Computed values

Q: What does DFT-PBEsol give for Zr₃Nb₂N₅ (No. 12)?
A: The density of states N(E) averaged over approximately E_F ± 0.2 eV is 0.346 states/eV per atom.

Q: What does SevenNet-0 (machine-learned potential) give for a (0001)-oriented surface of MgCu₂Zn₄ (No. 166) (12.4 Å film)?
A: The surface energy σ is 1.02 J/m2.

Q: What does DFT-PBEsol give for Na₂ScO₆I (No. 148)?
A: The V/N is 11.7 Å3/atom.

Q: What does DFT-r2SCAN give for ordered In₀.₂Ga₀.₈As (No. 119)?
A: The hole effective mass (harmonic mean over directions) is 0.099 m_0.

Task: estimate the rev-vdW-DF2 result for InGaTe₅ (No. 36).
Answer: electron band mass 0.19 m_0

Task: estimate the DFT-PBEsol result for SrAu₂AgGe (No. 44).
Answer: V/N 21.5 Å3/atom

Task: estimate the MACE-MPA-0 (machine-learned potential) result for La₂Rh₂Au (No. 10).
Answer: V/N 23.5 Å3/atom

Q: What does DFT-PBEsol give for the (100) surface of CaIrFeGe2 (I-4m2) (6.1 Å film)?
A: The mean nearest-neighbour distance is 2.498 Å, the slab thickness d between the centres of the outermost atoms is 4.553 Å and the smallest interatomic separation is 2.312 Å.

Task: estimate the DFT-r2SCAN result for a neutral Ga vacancy (site 2 of 4) in In2Ga4P5Sb (Cm) (36-atom cell, from the pure elements) (remark: doubtful: it includes the strain energy of another functional's geometry).
Answer: defect formation energy 4.47 eV

Task: estimate the DFT-r2SCAN result for Si-site Ge in BaPdSi (No. 198) (1 in 8).
Answer: density of states N(E) averaged over approximately E_F ± 0.4 eV 0.314 states/eV per atom

Task: estimate the DFT-HSE06 result for a neutral Zn self-interstitial in Zn₂SnSe₄ (No. 111) (28-atom cell, from the pure elements) (remark: doubtful: it includes the strain energy of another functional's geometry).
Answer: defect formation energy 0.42 eV

Q: What does DFT-HSE06 give for the (110) surface of half-Heusler ScNiBi (F-43m) (8.7 Å film)?
A: The E_vac − E_VBM is 3.80 eV.

Task: estimate the mBEEF result for Ti₆AlGaC (No. 216).
Answer: density of states N(E) averaged over approximately E_F ± 0.4 eV 0.945 states/eV per atom, spin polarisation near the Fermi level -14.49 %, largest local spin magnetic moment μ_spin 0.290 μB and alloy formation enthalpy from the Fm3̄m parent compounds Ti₆Ga₂C and Ti₆Al₂C 0.864 meV/atom

Task: estimate the WC result for the (100) surface of LiSrBi (Pnma) (4.0 Å film).
Answer: electron affinity 1.85 eV

Task: estimate the DFT-r2SCAN result for the (100) surface of MgPtGa3 (I4mm) (5.7 Å film).
Answer: mean nearest-neighbour distance 2.531 Å, slab thickness d between the centres of the outermost atoms 4.393 Å and smallest interatomic separation 2.443 Å

Task: estimate the SevenNet-0 (machine-learned potential) result for Mg2CoSn (P63/mmc) (remark: without LO-TO splitting).
Answer: top zone-centre optical mode 287 1/cm

Q: What does DFT-r2SCAN give for a (112̄0)-oriented surface of CuBiS₂ (No. 166) (8.3 Å film)?
A: The electron affinity is 3.42 eV.

Task: estimate the DFT-PBEsol result for Co-site Fe in ZrCoNiSn (No. 216) (1 in 8).
Answer: density of states N(E) averaged over approximately E_F ± 0.4 eV 0.873 states/eV per atom, spin polarisation near the Fermi level -3.46 %, total spin magnetic moment of the cell 2.406 μB and largest local spin magnetic moment μ_spin 1.539 μB

Q: What does r2SCAN+SOC give for a neutral Al vacancy (site 2 of 5) in ZnGa3Al12 (P4/mmm) (32-atom cell)?
A: The density of states N(E) averaged over approximately E_F ± 0.4 eV is 0.378 states/eV per atom.

Task: estimate the DFT-PBEsol result for a neutral Zn monovacancy in MgTi₂Pd₄Zn (No. 166) (32-atom cell, from the pure elements).
Answer: defect formation energy 2.05 eV

Task: estimate the PET-MAD-S 1.6 (machine-learned potential) result for ordered Rb₀.₅K₀.₅Cl₂ (No. 2).
Answer: enthalpy of formation -1.54 eV per atom

Q: What does vdW-DF3-opt1 give for a (110)-oriented surface of Ti₂RuRh (No. 225) (8.6 Å film)?
A: The density of states N(E) averaged over approximately E_F ± 0.2 eV is 0.686 states/eV per atom.

Task: estimate the mBEEF result for a (010)-oriented surface of MoPt₅ (No. 65) (5.9 Å film).
Answer: WF 5.38 eV

Q: What does WC give for Sn substituting for Al in SrAlSi2 (P-3m1) (5.56% Sn)?
A: The density of states N(E) averaged over approximately E_F ± 0.4 eV is 0.218 states/eV per atom.